| Crystal | Space group | Case | Functional | Remark | Result |
|---|---|---|---|---|---|
| monoclinic NbMn₂P₁₂ | C2/c | - | r2SCAN+U | without LO-TO splitting | highest-frequency Γ mode without LO–TO splitting 495 cm⁻¹ |
| monoclinic Tl₅SrTiNbSe₈(100) slab | Pc | - | r2SCAN+rVV10 | - | surface energy σ 0.25 J m⁻² |
| hexagonal BeCo₂O₄ | P6₃mc | - | r2SCAN+U+rVV10 | - | bulk modulus B_0 253 GPa |
| tetragonal MgAl₂S₄ | I4̄ | wavelength: 248, thickness: 2000, diameter: 50, bias: 3, gap: HSE06, bands: semilocal | AMSET (on r2SCAN's bands) | - | electron drift mobility in the photodiode 82.0 cm2/V·s; hole mobility in the photodiode 2.2 cm2/V·s |
| CsTaO3 | C2/m | - | Boltzmann equation in the hybrid HSE06 | - | relative coherence contribution to the lattice thermal conductivity at room temperature (BTE, HSE06) 23.66 %; ratio of maximum to minimum directional lattice thermal conductivity at room temperature from the Boltzmann transport equation with HSE06 1.99; smallest eigenvalue of κ_lat (HSE06, phonon BTE, T = 300 K) 0.77 W m-1 K-1; mean ratio of phonon linewidth to phonon frequency at room temperature from the Boltzmann equation with HSE06 force constants 3.07 %; orientation-averaged phonon thermal conductivity at room temperature calculated with the HSE06 hybrid functional 1.19 W m-1 K-1 |
| orthorhombic ScCo₂In(001) slab | Pmma | - | DFT-r2SCAN | - | surface energy σ 1.09 J m⁻² |
| orthorhombic Be₇GeN₆ | C222 | temperature: 300, mass of: Ge, mass: 28.1 | Boltzmann equation in r2SCAN, with Ge's mass set to 28.1 | - | share of κ_lat due to interband phonon tunnelling at room temperature (r2SCAN, Boltzmann equation, mass substitution on one element) 1.14 %; four-phonon scattering fraction for heat-carrying modes at room temperature from the Boltzmann transport equation with r2SCAN and an altered atomic mass for one element 2.5 %; κ-weighted median phonon MFP at room temperature with mass substitution on one element (Boltzmann transport, r2SCAN meta-GGA) 75.0 nm; κ_ph,a (300 K, r2SCAN BTE, modified mass for one atomic species) 41.28 W m-1 K-1; phonon thermal conductivity along the b axis at room temperature from r²SCAN Boltzmann transport calculations with the mass of one atomic species modified 48.88 W m-1 K-1; c-axis lattice thermal conductivity at room temperature from the Boltzmann transport equation in r2SCAN with the atomic mass of one element altered 45.31 W m-1 K-1 |
| tetragonal Ni₂Pd₃ | P4/m | - | DFT-r2SCAN | - | ρ_calc 10.85 g/cm^3; energy relative to competing phases 51 meV atom⁻¹; cohesive energy E_c 4.29 eV per atom; density of states at the Fermi level 1.22 per eV per atom |
| LaMgIO6 | P312 | - | DFT-HSE06 | - | computed minimum vertical gap between the valence and conduction bands 5.14 eV; computed band gap with SOC 4.99 eV; ρ_calc 5.29 g/cm^3; energy relative to competing phases -86 meV atom⁻¹ |
| trigonal HfTa₁₀Nb₃C₇ | P3 | - | DFT-r2SCAN | - | bulk modulus B_0 256 GPa |
| trigonal GdGaTeO₆ | P312 | temperature: 300 | Boltzmann equation in PET-OMat, on a structure that the potential relaxed and DFT didn't | - | off-diagonal fraction κ_OD/κ_L at room temperature (phonon Boltzmann transport, MLFF) 2.82 %; four-phonon scattering rate normalized to the total rate for heat-carrying phonons at room temperature (BTE with MLP force constants) 4.3 %; phonon MFP at 50% of cumulative κ_L at room temperature from the Boltzmann transport equation with an MLIP 39.0 nm; lattice thermal conductivity along the a axis at room temperature from the Boltzmann transport equation with a machine learning interatomic potential 7.72 W m-1 K-1; b-axis lattice thermal conductivity at room temperature (machine-learned interatomic potential, phonon BTE) 7.72 W m-1 K-1; lattice thermal conductivity along [001] at room temperature obtained by solving the BTE with MLIP force constants 6.56 W m-1 K-1 |
| PtSnS | R3 | - | DFT-r2SCAN | - | cell volume per atom 19.6 A^3/atom |